Calculated properties

r2SCAN run on amorphous InGaZnO4 quenched at 270 K/ps, O atom (bonded to 1 In, 1 Ga and 1 Zn; 3.41 Å from the defect) at interstitial H (charge -1; as a hydroxyl; nearest metals Ga at 2.4 Å, In at 2.5 Å, Zn at 2.6 Å, In at 2.7 Å and Zn at 2.7 Å) (remark: not checked against measurements; a learned potential made the glass; it may ionize in a larger cell; metals trap two of the electrons, and in HSE06 such forms are almost never as stable as charge +1; includes a lasting rearrangement of the glass; without the cell's charged background, about 0.2 eV higher per unit of positive charge; with the core hole its sign may differ) finished: O 1s BE shift (initial state only) vs. mean O BE of the defect-free film = -0.16 eV, defect-induced initial-state shift in the O 1s binding energy of the same atom = 0.29 eV